DFT results

N-terminated ε-TaN(10-11) with Pt in place of one N atom in the top plane (structural relaxation displaces platinum from the site) was studied in RPBE on rescaled rev-vdW-DF2 geometries (remark: the same calculation in rev-vdW-DF2 missed its lab check on pure metals), where its substitutional formation energy of Pt on the N site relative to bulk Pt and NH3(g) − 3/2 H2 equals 0.51 eV and its impurity segregation energy, E(this site) − E(same site type 4.8 Å deep) equals -5.52 eV.
Sc in place of one Mo atom 1.5 Å below the Si-terminated Mo3Si(110) surface was studied in rev-vdW-DF2 (remark: this method missed its lab check on pure metals), where its Sc-for-Mo substitution energy vs. solid scandium and molybdenum equals -0.12 eV and its impurity segregation energy, E(this site) − E(same site type 4.1 Å deep) equals -0.01 eV.
Within RPBE on rescaled rev-vdW-DF2 geometries, C49-TiSi2(021), Si-terminated, with one top-plane Si replaced by Ru (a < c < b setting, Ru displaced off-site) (remark: the same calculation in rev-vdW-DF2 missed its lab check on pure metals; the real surface would probably be partly covered by its own adatoms) is found to have a Ru-for-Si substitution energy vs. solid ruthenium and silicon of 0.96 eV and an impurity segregation energy, E(this site) − E(same site type 5.4 Å deep) of -0.14 eV.
substitutional Pd on one Sc site 4.8 Å below the Sc-terminated ScSi(010) surface (c < a < b setting) was studied in r2SCAN+rVV10 on rescaled rev-vdW-DF2 geometries (remark: the same calculation in rev-vdW-DF2 missed its lab check on pure metals), where its Pd-for-Sc substitution energy vs. solid palladium and scandium equals 1.71 eV.
substitutional Zr on the Ni site in amorphous Ni50Zr50 (sample mean, one value per site) was studied in RPBE on r2SCAN geometries (remark: not checked against measurements; a learned potential made the glass; only 2 sites gave a value), where its substitution energy with bulk Zr and bulk Ni as reference states equals 1.80 eV.
substitutional Pd on the Ru site in amorphous Ru37Ta37N26 (sample mean, one value per site) was studied in PBEsol on r2SCAN geometries (remark: not checked against measurements; a learned potential made the glass; only 2 sites gave a value), where its substitution energy with bulk Pd and bulk Ru as reference states equals 0.02 eV.
Within BEEF-vdW on rescaled rev-vdW-DF2 geometries, Si/Ti-terminated TiSi(210) with one Ti atom 0.4 Å below the surface replaced by Nb (in the b < c < a setting) (remark: the same calculation in rev-vdW-DF2 missed its lab check on pure metals) is found to have a Nb-for-Ti substitution energy vs. solid niobium and titanium of 0.36 eV and an impurity segregation energy, E(this site) − E(same site type 5.1 Å deep) of 0.16 eV.
Within r2SCAN+rVV10 on rescaled rev-vdW-DF2 geometries, Hf in place of one Mo atom 1.4 Å below the Mo(100) surface (remark: the same calculation in rev-vdW-DF2 missed its lab check on pure metals; run without spin, though it may be magnetic) is found to have a Hf-for-Mo substitution energy vs. solid hafnium and molybdenum of -0.11 eV and an impurity segregation energy, E(this site) − E(same site type 4.6 Å deep) of -0.06 eV.
Pd in place of one Rh atom 0.8 Å below the Si-terminated MnP-type RhSi(011) surface (axes b < a < c) was studied in r2SCAN+rVV10 on rescaled rev-vdW-DF2 geometries (remark: the same calculation in rev-vdW-DF2 missed its lab check on pure metals), where its Pd-for-Rh substitution energy vs. solid palladium and rhodium equals 0.22 eV and its impurity segregation energy, E(this site) − E(same site type 3.3 Å deep) equals -0.23 eV.
Within rev-vdW-DF2, In in place of one Mo atom 1.7 Å below the Si-terminated hexagonal MoSi2(10-11) surface (In relaxes off the site) (remark: this method missed its lab check on pure metals) is found to have an energy change on replacing one molybdenum atom with indium drawn from gaseous InH3 less 3/2 H2, the removed atom going to solid molybdenum of -0.42 eV and an impurity segregation energy, E(this site) − E(same site type 4.6 Å deep) of -2.88 eV.
a single Zr impurity on a subsurface Co site 1.9 Å deep in ferromagnetic Co(0001) was studied in RPBE on rescaled rev-vdW-DF2 geometries (remark: the same calculation in rev-vdW-DF2 missed its lab check on pure metals), where its ΔE for host + Zr(s) → host with Zr replacing one Co + Co(s, ferromagnetic) equals 0.24 eV and its impurity segregation energy, E(this site) − E(same site type 4.0 Å deep) equals -0.09 eV.
Within RPBE on rescaled rev-vdW-DF2 geometries, substitutional H at a lattice site 0.7 Å below the stepped Ir(211) surface (vacancy formation included, H at the side of the vacancy) (remark: the same calculation in rev-vdW-DF2 missed its lab check on pure metals; metastable, as the impurity lies lower away from the site) is found to have an E_sub(H_Ir), references ½ H2 gas and solid Ir of 0.90 eV and an impurity segregation energy, E(this site) − E(same site type 4.6 Å deep) of -1.01 eV.
Within RPBE on rescaled rev-vdW-DF2 geometries, one palladium atom replacing silicon 2.1 Å into CsCl-type RuSi from the (110) facet terminated by ruthenium and silicon (remark: the same calculation in rev-vdW-DF2 missed its lab check on pure metals) is found to have a Pd-for-Si substitution energy vs. solid palladium and silicon of 2.18 eV and an impurity segregation energy, E(this site) − E(same site type 4.2 Å deep) of -0.10 eV.
Within rev-vdW-DF2, Zr in place of one Pd atom in the top plane of the Pd(100) surface (remark: this method missed its lab check on pure metals) is found to have a Zr-for-Pd substitution energy vs. solid zirconium and palladium of -3.33 eV and an impurity segregation energy, E(this site) − E(same site type 3.9 Å deep) of 0.63 eV.
the H_Al defect 2.7 Å beneath the Al-terminated (110) surface of γ-TiAl (indices of the four-atom cell, H sits at the side of the vacancy, whose formation is included) was studied in r2SCAN+rVV10 on rescaled rev-vdW-DF2 geometries (remark: the same calculation in rev-vdW-DF2 missed its lab check on pure metals; the slab may have a lower magnetic state), where its E_sub(H_Al), references ½ H2 gas and solid Al equals 2.32 eV and its impurity segregation energy, E(this site) − E(same site type 5.5 Å deep) equals 0.10 eV.
Within RPBE on r2SCAN geometries, V on Ru's site in amorphous Ru50Zr50 (mean over sites) (remark: not checked against measurements; a learned potential made the glass) is found to have a substitution energy with bulk V and bulk Ru as reference states of 0.83 eV.
substitutional W on one Al site 5.7 Å below the Al-terminated NiAl(100) surface was studied in rev-vdW-DF2 (remark: this method missed its lab check on pure metals; the clean slab may be magnetic), where its W-for-Al substitution energy vs. solid tungsten and aluminum equals 2.49 eV.
Within r²SCAN, substitutional B on the Zr site in amorphous Zr41Si11N48 (sample mean, one value per site) (remark: not checked against measurements; a learned potential made the glass) is found to have a substitution energy with bulk B and bulk Zr as reference states of 2.51 eV.
Within PBEsol on r2SCAN geometries, substitutional B on the W site in amorphous W2C (sample mean, one value per site) (remark: not checked against measurements; a learned potential made the glass) is found to have a substitution energy with bulk B and bulk W as reference states of 1.05 eV.
Within RPBE on r2SCAN geometries, Nb on Ti's site in amorphous TiSi (mean over sites) (remark: not checked against measurements; a learned potential made the glass) is found to have a substitution energy with bulk Nb and bulk Ti as reference states of 0.27 eV.
Pd on Ru's site in amorphous Ru70Ta30 (mean over sites) was studied in PBEsol on r2SCAN geometries (remark: not checked against measurements; a learned potential made the glass), where its substitution energy with bulk Pd and bulk Ru as reference states equals 0.07 eV.
Within RPBE on r2SCAN geometries, substitutional Pd on the Ti site in amorphous TiSi (sample mean, one value per site) (remark: not checked against measurements; a learned potential made the glass) is found to have a substitution energy with bulk Pd and bulk Ti as reference states of 0.41 eV.
Bi on Ta's site in amorphous Cu50Ta50 (mean over sites) was studied in PBEsol on r2SCAN geometries (remark: not checked against measurements; a learned potential made the glass; only 2 sites gave a value), where its substitution energy with bulk Bi and bulk Ta as reference states equals 1.15 eV.
Within RPBE on r2SCAN geometries, substitutional Ga on the Ru site in amorphous Ru46W28N26 (sample mean, one value per site) (remark: not checked against measurements; a learned potential made the glass; only 2 sites gave a value) is found to have a substitution energy with bulk Ga and bulk Ru as reference states of -0.28 eV.